First-principles data

[r2SCAN+rVV10] bridged organosilica glass (SiCOH) with 25% CH2 and 75% O bridges (simulated as Si32C16O48H32), reaction Si-O + H2O → Si-OH + H-O of one molecule with one Si-O bond, one bond chosen as representative, 1.63 Å long, coordination 4 O at the attacked Si and 2 Si at the leaving O, angle at that O 144° (remark: not checked against measurements; the glass is a bond-switching model): reactant complex energy with respect to the isolated molecule and the empty glass = -0.43 eV
[r2SCAN+rVV10] amorphous SiO2 with one OH group per six Si atoms (Si36O75H6 model), reaction Si-OH + NH3 → Si-NH2 + H2O of one molecule with one Si-OH bond, local geometry of one 1.61 Å bond selected for an energetically low transition state: target Si linked to 4 O, outgoing O to 1 H and 1 Si at 125° relative to the reacting bond (remark: not checked against measurements; the glass is a bond-switching model; other bonds change too): reactant complex energy with respect to the isolated molecule and the empty glass = -0.32 eV
[r2SCAN+rVV10] porous organosilica glass (SiCOH) with Me/Si = 2/3 (simulation cell: Si27C18O45H54), reaction Si-O + HBr → Si-Br + H-O of one molecule with one Si-O bond, one bond chosen as representative, 1.61 Å long, coordination 4 O at the attacked Si and 2 Si at the leaving O, angle at that O 143° (remark: not checked against measurements; the glass is a bond-switching model): reactant complex energy with respect to the isolated molecule and the empty glass = -0.39 eV
[rev-vdW-DF2 on r2SCAN+rVV10 geometries] borophosphosilicate glass with three B and two P to 14 Si (modelled as Si28B6P4O75), reaction B-O + H2O → B-OH + H-O of one molecule with one B-O bond, at one 1.36 Å bond picked for a low transition state, with the attacked B bonded to 3 O, and the leaving O to 1 B and 1 Si at an angle of 160° to the bond (remark: not checked against measurements; the glass is a bond-switching model): reactant complex energy with respect to the isolated molecule and the empty glass = -0.45 eV
[r2SCAN on r2SCAN+rVV10 geometries] a-SiCN:H (39 at.% H, Si36N22C28H54), reaction Si-CH3 + HF → Si-F + CH4 of one molecule with one Si-CH3 bond, 1.86 Å bond selected for a low-energy activated complex, first shell of 2 N and 2 C for the attacked Si, 3 H and 1 Si for the leaving C, Si–C–neighbor angles 110°, 111°, 112° (remark: not checked against measurements; the glass is a bond-switching model): reactant complex energy with respect to the isolated molecule and the empty glass = -0.20 eV
[rev-vdW-DF2 on r2SCAN+rVV10 geometries] amorphous SiBCN network in which 8% of the atoms are hydrogen (simulation cell Si28B24N54C8H10), reaction B-N + H2O → B-OH + H-N of one molecule with one B-N bond, for one 1.49 Å bond taken as typical, between an attacked B with 2 N and 1 C nearest neighbours and a leaving N with 1 B and 2 Si at 104° and 129° to the bond (remark: not checked against measurements; the glass is a bond-switching model; this glass's gap and easiest reactions may be those of defects): reactant complex energy with respect to the isolated molecule and the empty glass = -0.71 eV
[rev-vdW-DF2 on r2SCAN+rVV10 geometries] Si40C44H60 model of a-SiC:H at 42 at% H, reaction Si-Si + HF → Si-F + H-Si of one molecule with one Si-Si bond, at one 2.4 Å bond selected for low transition-state energy, attacked Si coordinated by 3 C and 1 Si, leaving Si by 3 C and 1 Si, its other bonds at 96°, 101° and 118° to the breaking bond (remark: not checked against measurements; the glass is a bond-switching model): reactant complex energy with respect to the isolated molecule and the empty glass = -0.37 eV
[PBE0-D3(BJ) on r2SCAN+rVV10 geometries] hydrogenated amorphous silicon nitride (SiN:H) with 20% H (modelled as Si44N62H26), reaction Si-H + NH3 → Si-NH2 + H2 of one molecule with one Si-H bond, at one 1.48 Å bond picked for a low transition state, with the attacked Si bonded to H at 1.48, N at 1.72, N at 1.73 and N at 1.75 Å, and the leaving H to 1 Si (remark: not checked against measurements; the glass is a bond-switching model): reactant complex energy with respect to the isolated molecule and the empty glass = 0.22 eV
[rev-vdW-DF2 on r2SCAN+rVV10 geometries] amorphous SiOCN network in which 11% of the atoms are hydrogen (simulation cell Si40O40N18C10H14), reaction Si-C + HF → Si-F + H-C of one molecule with one Si-C bond, for one 1.86 Å bond taken as typical, with C (coordinated to 2 H and 2 Si, at 109°, 110° and 112° to the bond) displaced from the attacked Si (coordinated to 2 O, 1 N and 1 C) (remark: not checked against measurements; the glass is a bond-switching model): reactant complex energy with respect to the isolated molecule and the empty glass = -0.09 eV
[PBE0-D3(BJ) on r2SCAN+rVV10 geometries] a-SiO2, reaction Si-O + HBr → Si-Br + H-O of one molecule with one Si-O bond, breaking one 1.63 Å bond, chosen for its low saddle-point energy, between an attacked Si with 4 O ligands and a leaving O linking 2 Si at an angle of 122° (remark: not checked against measurements; a learned potential made the glass): reactant complex energy with respect to the isolated molecule and the empty glass = -0.53 eV
[r2SCAN+rVV10] organosilicate glass (SiCOH) with CH3/Si = 1 (Si22C22O33H66 model), reaction Si-O + H2 → Si-H + H-O of one molecule with one Si-O bond, one bond chosen for a low TS, 1.64 Å long, coordination 2 O + 2 C at the attacked Si and 2 Si at the leaving O, angle at that O 137° (remark: not checked against measurements; the glass is a bond-switching model): reactant complex energy with respect to the isolated molecule and the empty glass = 0.00 eV
[r2SCAN+rVV10] H-free a-SiO_xC_y with 9 at.% C (cell composition Si42C10O64), reaction Si-O + H2 → Si-H + H-O of one molecule with one Si-O bond, one bond chosen as representative, 1.63 Å long, coordination 4 O at the attacked Si and 2 Si at the leaving O, angle at that O 134° (remark: not checked against measurements; the glass is a bond-switching model): reactant complex energy with respect to the isolated molecule and the empty glass = 0.06 eV